Simulation summary

r2SCAN+rVV10 predicts that the reaction La-O + H2S → La-SH + H-O of one molecule with one La-O bond in La₂Si₂O₇ in the amorphous state (representative La–O bond of 2.43 Å, attacked La 6-coordinated by O, leaving O bonded to 1 Si and 2 La at 116° and 136° to the bond, product state) (remark: a learned potential made the glass; other bonds change too; the attacked bond doesn't fully break) has an attacked-La Bader charge of 2.19 e, an AIM charge on the departing oxygen atom of -1.48 e, a partial charge (Bader) on the molecule's S of -0.53 e and a Bader charge on the transferred H atom of 0.53 e.

PBEsol (partly with r2SCAN force constants) + T-matrix and Boltzmann transport predicts that P substituting for O (P_O) in corundum-type gallium(III) oxide (defect charge +5, off-center P resembling an interstitial next to a vacancy, scattering by free carriers excluded, 1e20 defects per cm³) (remark: the same calculation in r2SCAN missed its lab check on dopants that give free carriers; the defect's scattering is probably a little low) has a lattice thermal conductivity perpendicular to the c axis at room temperature of 9.07 W/m-K and a lattice contribution to the thermal conductivity in the c direction at room temperature of 9.93 W/m-K.

DD-PBE0 on r2SCAN geometries predicts that palladium interstitial in hydrogenated SiCN glass, 39 at.% hydrogen (charge +2, Fermi level at the gap centre, ⟨lowest-energy site⟩ averaged over the simulation cells) (remark: not checked against measurements; the glass is a bond-switching model; the glass settled further in some cells) has a solution energy relative to an isolated Pd atom of 0.59 eV.

r2SCAN+rVV10 predicts that the removal of one surface atom as NH3(g) on AlN(0001), with OH on three in four of the top Al atoms and H2O on the rest, after adsorbing 6.0 HCl per nm² (1.00 nm² cell) (remark: not checked against measurements; a rebuilt layer, which a real surface needn't reach; an upper bound; the polar slab has an unscreened field; the starting surface has a lower form) has a removal energy at the easiest site found, with any ligands taken from the surface of 1.05 eV.

harmonic transition-state theory on rev-vdW-DF2 predicts that the reaction SiCH3* → CH3* + Si* on Ni/Si-terminated NiSi(010) (axes b < a < c) (remark: this method missed its lab check on barriers) has a log10 of the rate constant of the forward reaction in s⁻¹ at 200 °C of 3.3, a log10 of the rate constant of the forward reaction in s⁻¹ at 300 °C of 4.8, a log10 of the rate constant of the forward reaction in s⁻¹ at 400 °C of 5.9 and a common logarithm of the rate constant of the back reaction in s⁻¹ per site, at 300 °C and unit coverages of 5.5.

r²SCAN gives La segregated at the Σ9 (221)[1-10] symmetric tilt grain boundary in bcc Mo (areal solute density 1/0.89 nm⁻²) (remark: this method missed its lab check) a segregation energy at the most stable site, relative to a substitutional site in bulk Mo (negative = favorable segregation) of -3.40 eV.

harmonic transition-state theory on RPBE//rev-vdW-DF2 gives Ru(CH₂CHCHCH₂)(CO)₃* dissociation to Ru(CO)₃* + CH₂CHCHCH₂* on CH₂CHCHCH₂-precovered Ru(0001) (1.9 CH₂CHCHCH₂ nm⁻²) (A = 1.59 nm²) (remark: may be too fast, as any rise to the separated fragments isn't counted) a log10(reaction probability per collision from the gas) at 300 °C, site blocking by the layer ignored of -6.1.

r2SCAN on HSE06 geometries gives Cd on Ga's site next to Sn on Ga's site in wurtzite GaN (P63mc) (charge +1, spin 1/2, about Cs symmetry, nucleus: Ga with 4 N at 1.92 to 1.98 Å, 5.2 Å from the atom with the most spin, mean of 2 alike) a CQ(⁶⁹Ga) of 12.5 MHz and a Voronoi atomic spin population ρ of 0.002 electrons.

r²SCAN predicts that W-doped MgZnO₂ (Pmc2₁), 6.25% W_Mg, 1.3×10²¹ cm⁻³ (ordered alloy, periodic array of neutral dopants, at the undoped r2SCAN lattice, site symmetry m) (remark: not checked against measurements; another form is close in energy, and other methods may prefer it) has a ⟨Δa/a⟩ expected on full cell relaxation of 0.405 %, a fractional change in lattice parameter a upon cell relaxation of -0.052 %, a linear strain along b after variable-cell relaxation of 0.532 %, a lattice strain Δc/c₀ at zero stress of 0.736 %, a doping-induced linear strain coefficient β (ε = βN) of 3.06 Å^3 and a computed lattice-strain component of ΔEg upon doping of -0.052 eV.

r2SCAN+rVV10 gives one Cs atom on free-standing monolayer 1H-MoSe2 with O in place of one Se of the upper face (at the transition state for passing through) a shortest Cs-Se distance of 2.88 Å and a distortion energy of the sheet of 7.39 eV.

HSE06 on r2SCAN geometries predicts that an O atom (bonded to 1 Ga and 3 Zn; to 1 Ga and 2 Zn without the defect; 2.42 Å from the defect) at interstitial H (charge -1; as H on metal; nearest metals Ga at 1.6 Å, In at 1.9 Å, Zn at 2.7 Å, Zn at 3.0 Å and Ga at 3.2 Å) in amorphous mixed oxide of indium, gallium and zinc in the atomic proportions 2:1:3 (remark: such values missed their lab check; a learned potential made the glass; usually not the lowest form at this charge) has a ¹⁷O quadrupole coupling C_Q (eQV_zz/h) of 1.66 MHz.

r²SCAN gives one added water molecule (whole or as two hydroxyls) in amorphous In-Ga-Zn oxide (In:Ga:Zn = 1:4:1) (at a site beside a void where it rests at charge 0 as two hydroxyls, with O bonded to Zn at 2.01 Å, Zn at 2.08 Å, In at 2.17 Å, and O bonded to Ga at 1.98 Å, Ga at 1.98 Å, Fermi level at the conduction band minimum, against water vapour) (remark: a learned potential made the glass; not checked against measurements, and a related check on crystals missed; without dispersion; one site in one model) a charged-state formation energy (q = 0) of -0.49 eV.

HSE06 (partly with r2SCAN force constants) + T-matrix predicts that interstitial N in zinc-blende GeSi (F-43m) (ordered model, charge +1) (remark: not checked against measurements; rough, as its electronic state depends on the k-points; the real, disordered material conducts heat much less well) has a lowest phonon scattering resonance frequency (sharp or broad) from phase-shift analysis of 1.8 THz.

ωB97M-V//r2SCAN+rVV10 gives the reaction O-Sb(OEt)2* + H2O → O-Sb(OH)(OEt)* + EtOH (co-reactant's ligand exchange; following O-H* + Sb(OEt)3 → O-Sb(OEt)2* + EtOH; the grafted Sb is bonded to one O of the surface) on SiO₂(101) surface (α-cristobalite) bearing 4.9 OH/nm² as single silanols (surface supercell of 1.63 nm²) (remark: not checked against measurements) an adsorption energy of the reactant before it reacts (negative values mean binding) of -0.72 eV, a ΔE_rxn from the separated reactants to the separated products of 0.28 eV, a reaction energy at the most stable site found, from separated reactants to separated products of 0.15 eV, a ΔE_rxn from the separated reactants to the adsorbed products, prior to desorption of 0.16 eV and a desorption energy of the gas-phase product of 0.12 eV.

rev-vdW-DF2 gives the surface reaction CH₃CHCH₂* → CH₃CHCH* + H* over η2-CuAl(001) (Al/Cu termination, b < c < a setting) a C-H bond length in the transition state (breaking bond) of 1.87 Å, a magnitude of the imaginary vibrational wavenumber at the saddle point, slab kept rigid of 625 cm^-1, a net Bader charge of the adsorbate at the transition state of -1.51 e and a ZPE difference between transition state and initial state of -0.17 eV.

r2SCAN molecular dynamics gives the recoil ejection of Br from the surface of bromine-modified germanium (100) (starting surface: clean, p(2×2) asymmetric dimers, amount added: 4.7 atoms/nm²) (outermost Br atom with 1 Br-Ge bond to the surface, 3.774 eV recoil along the outward surface normal, 1.28 nm² cell, 0 K, single trajectory) a potential energy gain after 17.5 fs of 0.73 eV, a potential energy gain after 39.27 fs of 1.64 eV, a potential energy gain after 66.81 fs of 2.37 eV, a potential energy gain after 101.7 fs of 2.76 eV and a potential energy gain after 137.7 fs of 2.87 eV.

r²SCAN gives an extra Ag atom in hydrogenated amorphous silicon carbide (SiC:H) with 42% H (for q = +1, averaged over cells with only the lowest-energy site of each counted) (remark: the glass is a bond-switching model) a net magnetic moment (spin) of 0.0 μ_B.

r2SCAN on r2SCAN+rVV10 geometries predicts that a C atom (bonded to 3 H and C) of intact adsorbed EtOH on amorphous Si3N4 with 4.3 F and 4.3 NH per nm² (coverage 0.86 per nm²) (remark: one small patch, and a learned potential made the glass; the surface is metastable, as it has a lower form) has a C Bader charge (ground state) of 0.09 e, a final-state Bader charge of C, including the core-hole charge of -1.09 e and a Bader electrons gained by the adsorbate upon core-hole creation (overestimates the charge transfer) of 0.10.

DD-PBE0 on HSE06 geometries gives the Y–Cl complex (Y_Zr–Cl_O) in baddeleyite (zirconium dioxide) (q = +1, S = 1/2, 3-fold coordinated O site with a mean Zr–O distance of 2.09 Å, approximate C1 symmetry) (remark: this charge is never the stable one) a total spin population on the Cl atoms of 0.14 electrons, a total spin population on the O atoms of 0.87 electrons, a total spin population on the Y atoms of 0.00 electrons and a total spin population on the Zr atoms of -0.01 electrons.

RPBE//r2SCAN+rVV10 predicts that the etch step (*Si)2(*SiH)SnH + H2O2(g) → (*Si)(*SiH)SnH(OH) + *Si(OH) (H2O2 breaking the Sn-Si back bond; Sn in place of the reacting Si atom) on H/Si(100)-(2×1) with H-Si-Si-H dimers (in-plane cell area of 1.18 nm²) (remark: not checked against measurements) has a ΔE_ads prior to reaction (< 0 when bound) of 0.12 eV and an E(product) − E(separated reactants) of -2.95 eV.

r²SCAN predicts that O substituting for Sb (O_Sb) in gallium antimonide (spin magnetic moments of 1 and 0 μB in charge states 0 and -1, respectively, metastable in charge state -1) (remark: one charge is never the lowest (negative U); from an extrapolated curve; such barriers missed their lab check, and real ones can be far lower) has a classical barrier for hole capture at charge state -1 (configuration-coordinate diagram) of 0.01 eV.

PBEsol on HSE06 geometries gives the N–Be complex (N_C–Be_Si) in 4H-silicon carbide (No. 186) (4H polytype, charge 0, spin 1/2, on the hexagonal site of C and the hexagonal site of Si, about Cs symmetry, nucleus: Si with 4 C at 1.86 to 1.89 Å, 1.86 Å from the atom with the most spin) (remark: the isotropic part lacks core polarization) an A_iso(²⁹Si) of 15.1 MHz and a ²⁹Si dipolar hyperfine coupling T (A∥ = a_iso + 2T) of -0.20 MHz.

binary-encounter-Bethe (BEB) theory on Hartree-Fock orbitals with an ωB97M-V threshold predicts that gaseous Co(CO)(NO)(OH2) (name: aqua(carbonyl)(nitrosyl)cobalt) (remark: not checked against measurements; its ionization threshold is unsure; Hartree-Fock's electronic state differs from DFT's, so it's rougher; spin-contaminated) has an electron-impact total ionization cross section (TICS) at 8 eV of 0.0474 Å².

LAK on r2SCAN geometries gives cubic SiC (3C, F-43m) with 3.12% of the silicon atoms replaced by zinc (1.5×10²¹ cm⁻³) (without spin-orbit coupling, periodic arrangement of neutral dopant atoms, undoped bulk r2SCAN cell dimensions) (remark: not checked against measurements; its carriers are neither clearly free nor bound; the valence band edge is ill-defined) a computed mean energy of the second-lowest minority-spin impurity band in the gap above the valence band edge of 0.54 eV, a computed lower band edge of the second-lowest minority-channel impurity band in the gap above EV of 0.44 eV, a computed upper edge of the second-lowest minority-spin in-gap impurity band relative to the VBM of 0.66 eV, a filling of the second-lowest minority-spin impurity band in the gap of 4 %, a localisation on Zn of the second-lowest minority-spin in-gap impurity band of 17 % and a percentage of the second-lowest-energy minority-spin dopant-induced gap band residing on atoms next to zinc of 38 %.

r²SCAN predicts that vacancy-mediated migration of Rh in dititanium nitride (No. 136) (on the Ti sublattice, in a pair with one Ti vacancy) (remark: not checked against measurements) has a vacancy–solute binding energy, positive for attraction of 0.57 eV.

RPBE gives diffusion of the Si vacancy along the (103)[010] symmetric tilt grain boundary in C11b MoSi2 (remark: not checked against measurements) a migration barrier in the easiest direction minus the bulk's, plus the segregation energy of -0.91 eV.

harmonic transition-state theory on rev-vdW-DF2 gives AlH₂(N(CH₃)₃)(a) → AlH(N(CH₃)₃)(a) + H(a) on platinum(111) (remark: this method missed its lab check on barriers; a pose with a barely broken bond is lower; the path may rise further; only an estimate, as no saddle converged) a log10 of the rate constant of the forward reaction in s⁻¹ at 200 °C of 10.3, a log10 of the rate constant of the forward reaction in s⁻¹ at 300 °C of 10.7, a log10 of the rate constant of the forward reaction in s⁻¹ at 400 °C of 11.0 and a common logarithm of the rate constant of the back reaction in s⁻¹ per site, at 300 °C and unit coverages of -17.7.

ωB97X-D3(BJ) gives the transition state of the gas-phase oxidative addition Ir(hfac)(CO)2 + CH4 → IrH(hfac)(CH3)(CO)2 (singlet path; hfac: hexafluoroacetylacetonate) a length of the breaking C–H bond of 1.43 Å, a breaking-bond C-H MBO of 0.45, a d(Ir–C) of the forming bond of 2.21 Å, a Mayer bond order between the bond-forming Ir and C atoms of 0.56, a d(Ir–H) of the forming bond of 1.63 Å and a Mayer bond order between the bond-forming Ir and H atoms of 0.58.

r2SCAN molecular dynamics gives one impact of a neutral 50 eV Xe atom on fluorinated monoclinic HfO₂(-111) surface with 18.3 F atoms per nm² (θ = 0°, impact point 0.1 Å from the uppermost Hf atom, impact parameter 0.54 Å to an F at +1.8 Å and 0.10 Å to an Hf at 0 Å relative to the top, Ts = 0 K, depth positive below the highest host atom, negative above) (remark: one trajectory, not a mean) a projectile dNN (t = 1.3 fs) of 3.58 Å, a projectile dNN (t = 8.9 fs) of 2.94 Å, a projectile dNN (t = 16.5 fs) of 2.32 Å, a projectile dNN (t = 24.3 fs) of 1.84 Å, a projectile dNN (t = 33.9 fs) of 1.92 Å and a projectile dNN (t = 44.3 fs) of 2.20 Å.

r2SCAN with half a core hole predicts that an O atom (of a hydroxyl; neighbours In at 2.18 Å (which has 5 O), In at 2.26 Å (5 O), In at 2.28 Å (5 O); H at 0.999 Å; 1.0 Å from the defect) at interstitial H (charge +1; as a hydroxyl; nearest metals In at 2.5 Å, In at 2.5 Å, Zn at 2.6 Å, In at 2.7 Å and In at 2.7 Å) in amorphous InGaZnO4 of low density (4.75 g/cm³) (1 eV broadening, energy scale calibrated to ZnO's measured peak) (remark: such values missed their lab check; a learned potential made the glass) has an O K-edge absorption threshold (taken at a cross-section of 0.25 Mb) of 533.23 eV, an O K-edge absorption centroid position in the 528–548 eV window of 540.01 eV, an O K-edge XANES peak energy (peak 1 of 2) of 534.8 eV and a hν at the 2nd of 2 O K-edge absorption maxima of 539.7 eV.

r2SCAN + harmonic transition-state theory predicts that Br migration by the interstitial mechanism in IrSi (Pnma) (at rest Br takes a site of Si and pushes that atom out, in the slowest direction, along [001]) (remark: not checked against measurements; the lowest interstitial has a host atom off its site, which may take a high barrier to reach; the small cell strains the interstitial, raising its energy; the small cell strains the saddle, raising its energy; most of the impurity would be trapped at vacancies, so a measured diffusivity would be lower) has a log₁₀[D(100 °C)/(m² s⁻¹)] of -29.2, a log₁₀[D(400 °C)/(m² s⁻¹)] of -19.4, a log₁₀[D(800 °C)/(m² s⁻¹)] of -15.0, a diffusion activation energy Q (from the slope of the Arrhenius plot at 400 °C) of 1.61 eV and a common logarithm of the diffusion frequency factor D₀ in m²/s at 400 °C of -7.4.

r²SCAN gives a Ga atom (bonded to 4 O; 2.54 Å from the defect) at interstitial H (charge -1; as a hydroxyl; nearest metals Ga at 2.5 Å, Zn at 2.6 Å, Zn at 2.6 Å, Zn at 2.9 Å and Ga at 2.9 Å) in amorphous mixed oxide of indium, gallium and zinc in the atomic proportions 1:1:4 (remark: such values missed their lab check; a learned potential made the glass; it may ionize in a larger cell; metals trap two of the electrons, and in HSE06 such forms are almost never as stable as charge +1) a ⁷¹Ga NMR quadrupolar coupling parameter C_Q of 15.2 MHz and a ηQ of 0.51.